Calculated properties

gaseous Pt(PF3)2, name: bis(trifluorophosphine)platinum / G0W0@ωB97X-D3(BJ)//ωB97X-D3(BJ) (remark: not checked against measurements) / binding energy of the occupied level numbered 7 from the HOMO, degenerate sets counted once: 16.1 eV / binding energy of the occupied level numbered 8 from the HOMO, degenerate sets counted once: 16.6 eV / binding energy of the occupied level numbered 9 from the HOMO, degenerate sets counted once: 17.7 eV / binding energy of the occupied level numbered 10 from the HOMO, degenerate sets counted once: 18.9 eV / binding energy of the occupied level numbered 11 from the HOMO, degenerate sets counted once: 19.1 eV / binding energy of the occupied level numbered 12 from the HOMO, degenerate sets counted once: 19.7 eV
intermediate in the aqueous cleavage of the Si-C bond of SiF3-CH3 (a cluster model of a low-k organosilicate) by water, 1 further explicit water, in pure water, associative path; at this point: adduct / ωB97M-V/SMD//B3LYP-D4 / bond order (Wiberg) of the new Si–O linkage: 0.33
o-phase Hf<sub>0.5</sub>Zr<sub>0.5</sub>O<sub>2</sub>(100) on an amorphous SiO<sub>2</sub> layer, Hf atom (bonded to 6 O at 2.02 to 2.34 Å; 2.1 Å from the defect's centre; 6.3 Å into the orthorhombic Hf0.5Zr0.5O2 from the interface) at an O vacancy (charge -2; 5.9 Å into the orthorhombic Hf0.5Zr0.5O2 from the interface) in a stack / r2SCAN ΔSCF on HSE06 geometries (remark: atoms' shifts narrowly missed their lab check; one small model of the interface; the alloy is an ordered stand-in; the frozen core made Hf's shifts 21% too large in test molecules) / Hf 4f CLS vs. the same atom with the defect absent: -1.13 eV
amorphous multicomponent oxide with In, Ga and Zn cations in a mole ratio of 3:1:1, In atom (bonded to 6 O; 3.94 Å from the defect) at an O vacancy holding one H (charge -1; as H on metal; the missing O was bonded to 3 In and 1 Zn; nearest metals In at 2.0 Å, Zn at 2.2 Å, In at 2.3 Å, In at 2.3 Å and Ga at 3.0 Å) / r2SCAN (remark: such values missed their lab check, which had only other elements; a learned potential made the glass; it may ionize in a larger cell; metals trap two of the electrons, and in HSE06 such forms are almost never as stable as charge +1; includes a lasting rearrangement of the glass) / C_Q (e²qQ/h) of ¹¹⁵In: -157 MHz / EFG asymmetry parameter η: 0.59
the reactant complex of the gas-phase oxidative addition Rh(C2H4)(acac) + HF → RhH(C2H4)(acac)F, singlet; acac: acetylacetonate / PW6B95-D3(BJ)//ωB97X-D3(BJ) (remark: not checked against measurements) / enthalpy change from the free reactants at 298 K: -54.0 kJ mol⁻¹
reaction 1/2 [RuCl2(CO)3]2(g) + 2/3 AlH3(N(CH3)3)(g) → Ru(s) + 2/3 AlCl3(g) + 2/3 N(CH3)3(g) + 3 CO(g) + H2(g) / rev-vdW-DF2 (remark: this method missed its lab check, putting depositions too far uphill) / ΔE<sub>el</sub> for the reaction: 1.18 eV / Gibbs free energy of reaction at 200 °C and 1 bar partial pressure of each gas: -1.90 eV / Gibbs free energy of reaction at 300 °C and 1 bar partial pressure of each gas: -2.48 eV / Gibbs free energy of reaction at 400 °C and 1 bar partial pressure of each gas: -3.06 eV
amorphous In-Ga-Zn oxide (In:Ga:Zn = 2:3:1), Ga atom (bonded to 5 O; to 4 O without the defect; 3.73 Å from the defect) at an O vacancy with one H 2.9 Å away (charge -1; as H on metal; the missing O was bonded to 2 In and 2 Ga; the metals nearest to the vacant site are Zn at 0.9 Å, In at 2.2 Å, In at 2.4 Å, Ga at 2.6 Å and Zn at 3.4 Å) / r2SCAN (remark: such values missed their lab check; a learned potential made the glass; metals trap two of the electrons, and in HSE06 such forms are almost never as stable as charge +1) / ⁷¹Ga quadrupolar coupling constant C_Q: 17.1 MHz / EFG asymmetry parameter η: 0.51
low quartz (silica), C<sub>Si</sub>-Ge<sub>Si</sub> associate, N↑ − N↓ equivalent to 0 μB at q = 0 and 1 μB at q = -1 / HISS + one-dimensional multiphonon theory with HSE06 coupling (remark: one charge is never the lowest (negative U); one vibration describes it poorly; from an extrapolated curve; such values missed their lab check badly, and real capture can be far faster) / σ<sub>n</sub>(T = 300 K) for direct multiphonon capture of an electron at a defect of charge 0: 1e-17 cm²
wurtzite BeO in P63mc, interstitial Pd, in the growth that favours it most, with chemical potentials relative to the elements of 0 eV for Pd / r2SCAN with HSE06 band edges (remark: a lower state may be missing; not checked against measurements) / formation energy E<sub>f</sub> of the defect with charge +1 for a Fermi level at the top of the valence band: 6.73 eV / formation energy E<sub>f</sub> of the defect with charge 0 for a Fermi level at the top of the valence band: 10.91 eV / formation energy E<sub>f</sub> of the defect with charge -1 for a Fermi level at the top of the valence band: 18.85 eV / formation energy E<sub>f</sub> of the defect with charge -2 for a Fermi level at the top of the valence band: 25.85 eV / defect formation enthalpy with the Fermi energy at midgap: 10.91 eV
B on the dangling-bond Si site of N_2O≡Si•, near the Si<sub>2</sub>N<sub>2</sub>O-on-Si(001) interface, d<sub>int</sub> = 3.4 Å (in a-Si<sub>2</sub>N<sub>2</sub>O, from interface #2) / r2SCAN (remark: one site in one model; not checked against measurements) / passivation reaction energy (negative if exothermic) exchanging atoms with α-rhombohedral B and Si (Fermi level at mid-gap of Si): -0.39 eV
the reaction (CH3)3CNH2* → (CH3)3CNH* + H* on Mo(110) precovered with 3.6 PF3 per nm², 1.12 nm² cell / RPBE//rev-vdW-DF2 / activation energy from the adsorbed reactant: 1.12 eV / ΔE<sub>TS</sub> relative to the clean surface (gas-phase reference for both): 0.29 eV
single Au adatom on suspended graphene with a tetravacancy made by removing one C atom and its three neighbours, each of its 6 edge atoms terminated by one H, at the transition state for crossing the sheet / r2SCAN+rVV10 (remark: the highest hop lies on one face, not in the crossing) / shortest Au–H interatomic distance: 2.18 angstrom
hexagonal boron nitride, Si<sub>B</sub>-Si<sub>B</sub> associate, charge state +1, total spin S = 1/2, near-C1 symmetry, experimental lattice constants / DD-PBE0 on HSE06 geometries / total spin population on the B atoms: 0.09 electrons / total spin population on the N atoms: 0.31 electrons / total spin population on the Si atoms: 0.60 electrons
AlAs in F-43m, in compression along [111], other stresses relaxed / r2SCAN / ε<sub>trans</sub> (⊥ load, ⊥ [1-10]) at ε<sub>axial</sub> = −12%: 2.9 % / ε<sub>trans</sub> (⊥ load, ⊥ [1-10]) at ε<sub>axial</sub> = −14%: 3.4 % / ε<sub>trans</sub> (⊥ load, ⊥ [1-10]) at ε<sub>axial</sub> = −16%: 4.0 % / ε<sub>trans</sub> (⊥ load, ⊥ [1-10]) at ε<sub>axial</sub> = −18%: 4.6 %
the gas-phase ion-pair formation e⁻ + TePhCl → TePh⁺ + Cl⁻ + e⁻ / PBE0-D3(BJ)//ωB97X-D3(BJ) (remark: not checked against measurements) / thermodynamic threshold energy at 0 K: 6.92 eV
reaction Co(iPr-dad)2* → Co(CH3CH(CH3)NCHCNCH(CH3)CH3)(iPr-dad)* + H* on Co/Si-terminated CoSi(100) precovered with 2.6 CH3 per nm², 1.56 nm² cell, iPr-dad: 1,4-diisopropyl-1,4-diazabutadiene / harmonic transition-state theory on RPBE//rev-vdW-DF2 (remark: any barrier to entering the layer is left out; may be too fast, as any rise to the separated fragments isn't counted) / base-10 logarithm of the reaction probability per incident gas molecule at 300 °C, if not blocked by the layer: -21.1
wurtzite aluminum nitride in P6<sub>3</sub>mc, hexagonal, Be<sub>Al</sub>-V<sub>N</sub> associate, energetically preferred configuration in each charge state / HSE06 (remark: not checked against measurements) / minimum eigenvalue of the elastic dipole tensor P(q = +2), electron chemical potential at the VBM (positive for a defect that expands the host): -2.1 eV / intermediate principal value of the elastic dipole tensor (positive = expansive) for charge state +2, Fermi level at the VBM: 1.2 eV / largest eigenvalue of the defect force-dipole tensor at charge +2, with the Fermi level at the valence band edge (positive when the defect expands the lattice): 12.1 eV
non-crystalline WO<sub>3</sub>, reaction W-O + H2O → W-OH + H-O of one molecule with one W-O bond, typical site: r(W–O) = 1.69 Å, attacked W bonded to 5 O, leaving O bonded to 1 W / r2SCAN+rVV10 (remark: this method missed its lab check on reaction energies; a learned potential made the glass; its cells are open ones, with large voids; the search is unsure in glasses with a metal; the attacked bond doesn't fully break) / ΔE<sub>rxn</sub> (vs. free molecule + empty glass, negative = favourable): -0.30 eV
ferroelectric LiTaO3 in R3c, Ag on Ta's site / r2SCAN / net atomic charge of Ag from Bader analysis, defect charge state +4: 1.38 e / net atomic charge of Ag from Bader analysis, defect charge state 0: 1.61 e / net atomic charge of Ag from Bader analysis, defect charge state -1: 1.47 e / net atomic charge of Ag from Bader analysis, defect charge state -2: 1.33 e / net atomic charge of Ag from Bader analysis, defect charge state -3: 1.09 e / net atomic charge of Ag from Bader analysis, defect charge state -4: 0.73 e
reaction in which OH⁻, accompanied by N(CH<sub>3</sub>)<sub>4</sub>⁺, splits the Si–N bond of the silicon nitride model fragment Si(NHSiH<sub>3</sub>)(NH<sub>2</sub>)<sub>2</sub>-NH<sub>2</sub> in an aqueous medium, 3 extra explicit H2O, [preassociated etchant] = 1 M, associative mechanism / r2SCAN-D4/SMD//B3LYP-D4 (remark: this method missed its lab check; the change with temperature is unreliable; ωB97M-V's Si-N barriers are far below those from measured etch rates) / log10 of the Eyring rate constant per bond (s⁻¹) at 80 °C and 1 M preassociated etchant: 1.3
baddeleyite (zirconium dioxide), Ni<sub>Zr</sub>, charge -2, spin 1, about C1 symmetry, nucleus: O with 2 Zr at 2.00 to 2.03 Å and 1 Ni at 2.04 Å, 2.04 Å from the atom with the most spin / PBEsol on HSE06 geometries / a<sub>iso</sub>(¹⁷O): -20.4 MHz / ¹⁷O dipolar hyperfine coupling T (A∥ = a<sub>iso</sub> + 2T): -7.79 MHz / ¹⁷O quadrupolar coupling constant C<sub>Q</sub>: -1.56 MHz / site spin magnetisation (Voronoi-cell integration): 0.089 electrons
one He atom on free-standing monolayer 1H-MoS2 with a vacancy of one Mo and all its six S neighbours / r2SCAN+rVV10 (remark: r2SCAN+rVV10 missed its lab check on the few such cases measured; the empty opening is metastable) / permeation transition-state energy relative to the gas phase: 0.42 eV / diffusion barrier through the sheet, starting from the physisorption site: 0.44 eV
2H-MoSe2 (P63/mmc) with Ti on 4.17% of the Mo sites (6.7×10²⁰ cm⁻³), bulk layered crystal, periodic array of neutral dopants, at the undoped r2SCAN+rVV10 lattice, no spin-orbit coupling / HSE06 on r2SCAN+rVV10 geometries (remark: not checked against measurements) / calculated band gap of the pristine host: 1.388 eV
amorphous multicomponent oxide with In, Ga and Zn cations in a mole ratio of 1:4:1, O atom (of a hydroxyl; neighbours Ga at 1.84 Å (which has 5 O), Zn at 1.93 Å (4 O); H at 0.993 Å; 0.99 Å from the defect) at interstitial H (charge +1; as a hydroxyl; nearest metals Zn at 2.5 Å, Ga at 2.5 Å, Ga at 2.6 Å, Zn at 2.6 Å and Ga at 2.7 Å), spectrum broadened by 1 eV, photon energies calibrated using the experimental ZnO peak / LAK with a full core hole on r2SCAN geometries (remark: not checked against measurements; a learned potential made the glass) / O K-edge XANES peak cross-section (only peak): 1.53 Mb